DFT results

- (10-10) Zr6PtSb2 surface in P-62m: r²SCAN WF 3.94 eV
- (100) MnFe2O4 surface in Imma: r2SCAN+U surface formation energy 1.24 J/m²
- Co3Al2Sn2 in Immm: r²SCAN mass per unit volume 7.51 g/cm3, decomposition energy ΔEd (compound minus competing phases) 181 meV per atom, E_coh per atom 4.11 eV per atom, density of states at the Fermi level 0.36 per eV per atom
- Pd15Cu4Cd in P4/mmm: r2SCANh calculated Eg 0.00 eV
- (110) fluorite-type AuGa2 surface: r²SCAN surface formation energy 0.82 J/m²
- B2 TiZn in Pm-3m, (221) surface: r²SCAN WF 3.91 eV
- ilmenite MgSnO3: r²SCAN r2SCAN electronic dielectric constant 3.57
- YP5 in P21/m: HSE06 calculated Eg 0.68 eV
- Zr5S2 in C2/c: r²SCAN E_form -1.01 eV per atom
- LiSbS in P4/nmm: r²SCAN mass per unit volume 3.85 g/cm3, decomposition energy ΔEd (compound minus competing phases) 36 meV per atom, E_coh per atom 3.18 eV per atom, density of states at the Fermi level 0.09 per eV per atom
- HfV2O6 in Pbcn, gap: HSE06, wavelength: 589, thickness: 500: r2SCAN+U with independent particles and HSE06's gap, at 589 nm refractive index n at 589 nm (below the direct band gap) 2.61, refractive-index anisotropy Δn at 589 nm (when below the direct energy gap) 0.326
- Th3P4-type La3Te4: GGA-PBEsol magnetic moment per atom 0.00 μB per atom
- BaAl4O7 in C2/c: r²SCAN V/N 13.8 Å³ per atom
- MgCoGa in Cmcm: r²SCAN magnetic moment per atom 0.45 μB per atom
- CaFeF5 in P21/c: r2SCAN+U maximum on-site magnetic moment 4.03 Bohr magnetons, magnetization 0.00 T, magnetic energy difference ΔE = E_other − EFM (lowest-energy other order) -36 meV per magnetic atom
- Ba3V2O7 in I4/mmm: r2SCAN+U G 61 GPa, E 155 GPa